First-principles data

With DFT-LDA, we obtain for the monoclinic Mo6C5(110) surface (C2/m, monoclinic) (8.8 Å film) a near-Fermi-level density of states (DOS, window half-width ≈ 0.2 eV) of 0.467 states/eV per atom. With rev-vdW-DF2, we obtain for the orthorhombic Mo2W(010) surface (Fmmm, orthorhombic) (8.9 Å film) a near-Fermi-level density of states (DOS, window half-width ≈ 0.2 eV) of 0.924 states/eV per atom. Calculations on the monoclinic ordered TiGe0.5Si1.5(100) surface (C2, monoclinic) (6.4 Å film) with r2SCAN meta-GGA yield a near-Fermi-level density of states (DOS, window half-width ≈ 0.2 eV) of 0.577 states/eV per atom. Calculations on a (100)-oriented film of Ni3Pd2 (about 7 Å thick ({211} on the underlying cubic axes), with In for the outermost Pd) with DFT (PBE) yield a near-Fermi-level density of states (DOS, window half-width ≈ 0.2 eV) of 1.374 states/eV per atom, an electron spin polarization in an energy window around E_F of -66.08 % and a maximum spin magnetic moment on a single atom of 0.577 μB. With optB88-vdW, we obtain for NbWS2Se2 (Cm) a near-Fermi-level density of states (DOS, window half-width ≈ 0.2 eV) of 0.513 states/eV per atom. With DFT (PBEsol), we obtain for the (010) surface of Ru2PAs (Pmn21) (5.6 Å film) a near-Fermi-level density of states (DOS, window half-width ≈ 0.2 eV) of 1.142 states/eV per atom. With PBE+D3(BJ), we obtain for the epsilon-SnAg3(100) surface (Pmmn, orthorhombic) (12.2 Å film) a near-Fermi-level density of states (DOS, window half-width ≈ 0.2 eV) of 0.282 states/eV per atom. With r2SCAN meta-GGA, we obtain for the tetragonal NiBaS2(100) surface (P4/nmm, tetragonal) (4.3 Å film) a near-Fermi-level density of states (DOS, window half-width ≈ 0.2 eV) of 0.866 states/eV per atom. With DFT (PBE), we obtain for the (11-20) surface of AgAl (R-3m) (7.3 Å film) a near-Fermi-level density of states (DOS, window half-width ≈ 0.2 eV) of 0.313 states/eV per atom. With PBE+D3(BJ), we obtain for rhombohedral AuSbTe2 (R3m, rhombohedral) a near-Fermi-level density of states (DOS, window half-width ≈ 0.2 eV) of 0.592 states/eV per atom and an average Fermi velocity of 8.140 10⁵ m/s. With DFT (PBE), we obtain for TiPtGe2 (Pmc21) a near-Fermi-level density of states (DOS, window half-width ≈ 0.2 eV) of 0.599 states/eV per atom. With DFT (PBE), we obtain for a (110) film of Al2Cu (about 12 Å thick, with In for the outermost Al) a near-Fermi-level density of states (DOS, window half-width ≈ 0.2 eV) of 0.332 states/eV per atom. Calculations on the delta-WN(11-20) surface (P-6m2, hexagonal) (7.1 Å film) with vdW-DF-C09 yield a near-Fermi-level density of states (DOS, window half-width ≈ 0.2 eV) of 0.582 states/eV per atom. Calculations on the W(110) surface (8.9 Å film) with PW91 yield a near-Fermi-level density of states (DOS, window half-width ≈ 0.2 eV) of 0.737 states/eV per atom. With vdW-DF-cx, we obtain for a (100)-oriented film of GaSb (about 11 Å thick, with Bi for the outermost Sb) a near-Fermi-level density of states (DOS, window half-width ≈ 0.2 eV) of 0.334 states/eV per atom. Calculations on the orthorhombic PtIrGe2(010) surface (Pmn21, orthorhombic) (11.0 Å film) with DFT-LDA yield a near-Fermi-level density of states (DOS, window half-width ≈ 0.2 eV) of 0.505 states/eV per atom. Calculations on the (11-20) surface of SnAl2 (P6222) (11.2 Å film) with r²SCAN+SOC (remark: doubtful) yield a near-Fermi-level density of states (DOS, window half-width ≈ 0.2 eV) of 0.402 states/eV per atom. With AM05, we obtain for rhombohedral Zr2BC (R-3m, rhombohedral) a near-Fermi-level density of states (DOS, window half-width ≈ 0.2 eV) of 0.415 states/eV per atom, an average Fermi velocity of 5.652 10⁵ m/s, an isotropic shear modulus μ (Hill approximation) of 117.7 GPa, an E_VRH of 295.1 GPa, an elastic modulus C11 of 348.7 GPa and an elastic modulus C12 of 124.0 GPa. Calculations on an ultrathin sheet of 2H-TaS2 (P63/mmc, hexagonal) (1 layer) with DFT-LDA yield a near-Fermi-level density of states (DOS, window half-width ≈ 0.2 eV) of 0.731 states/eV per atom. With DFT (PBEsol), we obtain for V2AlC MAX phase (P63/mmc) a near-Fermi-level density of states (DOS, window half-width ≈ 0.2 eV) of 0.547 states/eV per atom. With DFT-LDA, we obtain for rhombohedral SnCdAs2 (R-3m, rhombohedral) a near-Fermi-level density of states (DOS, window half-width ≈ 0.2 eV) of 0.533 states/eV per atom and an average Fermi velocity of 8.022 10⁵ m/s. With DFT-LDA, we obtain for rhombohedral ordered Sn0.5Ge0.5 (R-3m, rhombohedral) (remark: doubtful) a near-Fermi-level density of states (DOS, window half-width ≈ 0.2 eV) of 0.063 states/eV per atom. With DFT (PBE), we obtain for the tetragonal Al2NiRu(110) surface (P4/mmm, tetragonal) (10.5 Å film) a near-Fermi-level density of states (DOS, window half-width ≈ 0.2 eV) of 0.516 states/eV per atom. Calculations on the orthorhombic NiCo2Si6(100) surface (Immm, orthorhombic) (5.6 Å film) with DFT (PBEsol) yield a near-Fermi-level density of states (DOS, window half-width ≈ 0.2 eV) of 0.494 states/eV per atom. With DFT (PBE), we obtain for the (11-20) surface of LiPt (P-6m2) (4.1 Å film) a near-Fermi-level density of states (DOS, window half-width ≈ 0.2 eV) of 0.893 states/eV per atom. With PBE+D3(BJ), we obtain for an ultrathin sheet of monoclinic Sn2TiSe6 (C2/m, monoclinic) (2 layers) a near-Fermi-level density of states (DOS, window half-width ≈ 0.2 eV) of 0.252 states/eV per atom. With r2SCAN meta-GGA, we obtain for the monoclinic TiNb2HfC4(010) surface (C2/m, monoclinic) (7.9 Å film) a near-Fermi-level density of states (DOS, window half-width ≈ 0.2 eV) of 0.300 states/eV per atom. Calculations on the (010) surface of TaW2CN2 (Amm2) (17.6 Å film) with r²SCAN+rVV10 yield a near-Fermi-level density of states (DOS, window half-width ≈ 0.2 eV) of 0.297 states/eV per atom. Calculations on hexagonal CuNi (P-6m2, hexagonal) with DFT (PBEsol) (remark: doubtful) yield a near-Fermi-level density of states (DOS, window half-width ≈ 0.2 eV) of 0.835 states/eV per atom. Calculations on the tetragonal Ni2LuB2C(100) surface (I4/mmm, tetragonal) (6.9 Å film) with AM05 yield a near-Fermi-level density of states (DOS, window half-width ≈ 0.2 eV) of 0.500 states/eV per atom. With DFT (PBE), we obtain for the tetragonal Ni2B(100) surface (I4/mcm, tetragonal) (5.0 Å film) a near-Fermi-level density of states (DOS, window half-width ≈ 0.2 eV) of 0.639 states/eV per atom. Calculations on B20 MnSi (P213, cubic) with DFT (PBEsol) yield a near-Fermi-level density of states (DOS, window half-width ≈ 0.2 eV) of 0.683 states/eV per atom, an electron spin polarization in an energy window around E_F of -36.50 % and a maximum spin magnetic moment on a single atom of 0.933 μB. When it is measured, the ordered moment is 0.4 μB (B20, for Mn, approximate, helical ordered state).